Computed values

According to r2SCAN, O_{N} in hexagonal indium nitride (on 1 of 18 sublattice sites) has a lattice parameter a of 3.557 angstrom, a length of lattice vector c of 5.746 angstrom, a doped-site bond distance d_avg, averaged over the 4 nearest neighbours of 2.236 angstrom and a relative variation of the volume per atom of 0.628 %.